GW (G₀W₀@HSE06) run on Ba4Zr3PbO12 (Im-3m) finished: calculated energy band gap = 4.2 eV
DFT (PBEsol) run on Na3LiCl2I2 (#5) finished: calculated energy band gap = 3.7 eV
PBE0 run on Li3Sb (Fm-3m), +2% biaxial strain in the (001) plane finished: calculated energy band gap = 1.6 eV [observed: unstrained Li3Sb (β, Fm-3m): band gap = 1.25 eV]
WC run on Fe2AlGe (#225) finished: calculated energy band gap = 0.0 eV
HSE06 hybrid DFT run on Na2PbSnCl6 (#146) finished: calculated energy band gap = 4.2 eV
DFT (PBEsol) run on B2 ScAl (#221) finished: calculated energy band gap = 0.0 eV
HSE06 hybrid DFT run on InAlAsSb (#25), (100) in-plane biaxial strain of -1.2% finished: calculated energy band gap = 1.0 eV
DD-r2SCANH run on orthorhombic LaYO3 (Pnma), -1.2% biaxial strain in the (001) plane finished: calculated energy band gap = 7.3 eV
TASK run on KCl2F (#123) finished: calculated energy band gap = 3.0 eV
vdW-DF-cx run on Sc2GeTe (#194) finished: calculated energy band gap = 0.0 eV
DFT (PBEsol) run on Ga7P3Bi2Sb2 (R3m) finished: calculated energy band gap = 0.0 eV
DD-r2SCANH run on tetragonal PbTiO3 (P4mm), -2% uniaxial strain along [100] finished: calculated energy band gap = 3.4 eV
TM run on Hf2TaSe3Te3 (#156), (0001) in-plane biaxial strain of -4.5% finished: calculated energy band gap = 0.0 eV
DD-r2SCANH run on PbSWO6 (#143), using the BaSWO6 cell parameters finished: calculated energy band gap = 5.2 eV
HSE06 hybrid DFT run on Sr2MgSb2 (#36) finished: calculated energy band gap = 1.4 eV
HSE06 hybrid DFT run on monoclinic HfO2, uniaxial strain ε = -1.2% along [100] finished: calculated energy band gap = 5.7 eV [observed: unstrained HfO2 (monoclinic, P21/c): band gap = 5.7 eV]